Simulation summary

Within DFT-r2SCAN, KYb2F7 [Cmmm] is found to have a m*h,∥c of 7.1 m_e, a hole effective mass along the b axis of 36 m_e and a m*h,a of 40 m_e. Within r²SCAN+rVV10, Na3Nd2PmTe6 [C2/m] is found to have a hole effective mass along the b axis of 0.50 m_e, a m*h,a of 0.51 m_e and an out-of-plane hole effective mass (⊥ ab) of 1.3 m_e. Within r²SCAN+rVV10, SbI3Br2Cl6 [P-1] is found to have a hole mass along an axis tilted 4° from [1−10] of 1.3 m_e, a hole mass along an axis tilted 14° from [110] of 5.9 m_e and a valence-band hole effective mass at an angle of 14° to the reciprocal axis c* of 12 m_e. K2ThCl6 [P2_1/c] was studied in r²SCAN+rVV10, where its hole effective mass mh* at 15° from [001] equals 4.0 m_e, its hole effective mass along the b axis equals 18 m_e and its mh at 15° to the (100) plane normal equals 37 m_e. Ba5Ga6F2 [P-3c1] was studied in DFT-r2SCAN, where its mh* (ab plane) equals 0.73 m_e and its m*h,∥c equals 1.2 m_e. Within r²SCAN+rVV10, Cs3P2Cl9 [P-3m1] is found to have a mh* (ab plane) of 1.4 m_e and a m*h,∥c of 0.60 m_e. Within r²SCAN+rVV10, KCd4AsP2 [R-3m] is found to have a mh* (ab plane) of 0.35 m_e and a m*h,∥c of 1.9 m_e. Within r²SCAN+rVV10, RhPoCl [C2/m] is found to have a mh* (14° from a) of 0.56 m_e, a hole effective mass along the b axis of 2.6 m_e and a valence-band hole effective mass at an angle of 14° to the reciprocal axis c* of 3.4 m_e. CsBaVS4 [P2_1/m] was studied in r²SCAN+rVV10, where its hole effective mass along the b axis equals 0.65 m_e, its m*h,a equals 2.3 m_e and its out-of-plane hole effective mass (⊥ ab) equals 49 m_e. C9H13N5O5 [P2_1] was studied in r²SCAN+rVV10, where its m*h,∥c equals 12 m_e and its hole effective mass along the b axis equals 38 m_e. Within r²SCAN+rVV10, ZnIn2SnSb4 [I-42m] is found to have a mh* (ab plane) of 0.30 m_e and a m*h,∥c of 0.31 m_e. Within r²SCAN+rVV10, LiUSn2S5 [Cmc21] is found to have a m*h,a of 0.40 m_e, a hole effective mass along the b axis of 0.89 m_e and a m*h,∥c of 1.4 m_e. BaZnTeO5 [C2/c] was studied in DFT-r2SCAN, where its valence-band hole effective mass at an angle of 11° to the reciprocal axis c* equals 2.5 m_e, its hole effective mass along the b axis equals 3.3 m_e and its mh* (11° from a) equals 4.9 m_e. GeSi2O6 [C2/c] was studied in DFT-r2SCAN, where its mh at 9° to the (100) plane normal equals 2.1 m_e, its hole effective mass along the b axis equals 4.3 m_e and its hole effective mass mh* at 9° from [001] equals 5.2 m_e. Li7N2At [R3m] was studied in DFT-r2SCAN, where its mh* (ab plane) equals 24 m_e and its m*h,∥c equals 28 m_e. RbLi2SbI6 [R-3] was studied in r²SCAN+rVV10, where its mh* (ab plane) equals 1.5 m_e and its m*h,∥c equals 42 m_e. C7H6FNO [P2_1/c] was studied in r²SCAN+rVV10, where its mh* (6° from a) equals 3.1 m_e, its hole effective mass along the b axis equals 17 m_e and its valence-band hole effective mass at an angle of 6° to the reciprocal axis c* equals 41 m_e. AgHg5O6 [P-1] was studied in r²SCAN+rVV10, where its hole effective mass along [110] equals 1.1 m_e, its hole mass along an axis tilted 12° from [1−10] equals 7.8 m_e and its valence-band hole effective mass at an angle of 12° to the reciprocal axis c* equals 45 m_e. Within DFT-r2SCAN, YAu3F12 [R-3c] is found to have a mh* (ab plane) of 16 m_e and a m*h,∥c of 8.0 m_e. Within DFT-r2SCAN, HgVAsO6 [P312] is found to have a mh* (ab plane) of 1.4 m_e and a m*h,∥c of 0.65 m_e. Within r²SCAN+rVV10, LaAuS2 [C2/m] is found to have a valence-band hole effective mass at an angle of 9° to the reciprocal axis c* of 0.58 m_e, a hole effective mass along the b axis of 1.7 m_e and a mh* (9° from a) of 1.9 m_e. Na3GaCr2O6 [C2/m] was studied in r²SCAN+U, where its hole effective mass along the b axis equals 7.8 m_e, its mh at 9° to the (100) plane normal equals 8.4 m_e and its hole effective mass mh* at 9° from [001] equals 11 m_e. Within r²SCAN+rVV10, DyCl3 [Cmcm] is found to have a m*h,∥c of 0.52 m_e, a hole effective mass along the b axis of 3.8 m_e and a m*h,a of 4.8 m_e. K2W(O2)4 [R-3c] was studied in DFT-r2SCAN, where its m*h,∥c equals 47 m_e.